formula  theory  remark  thermodynamic threshold (T = 0 K) [eV]
gas-phase electron-impact dissociative ionization e + ScOBr → ScBr⁺ + O + 2e  ωB97M-V//ωB97X-D3(BJ)  not checked against measurements; unsure, as CCSD(T) disagrees  13.42
the gas-phase dissociative ionization e⁻ + AlMe(OH) → AlMe + OH⁺ + 2 e⁻  CCSD(T)//ωB97X-D3(BJ)  not checked against measurements  16.87
gas-phase dissociative electron attachment e⁻ + InH(OiPr) → In(OiPr)⁻ + H  B2GP-PLYP-D3(BJ)//ωB97X-D3(BJ)  not checked against measurements  0.58
gas-phase electron-impact dissociative ionization TiBr + e⁻ → Br⁺ + Ti + 2e⁻  PBE0-D3(BJ)//ωB97X-D3(BJ)  not checked against measurements; includes a large, rough spin-orbit shift; a ground state's spin is unsure  15.83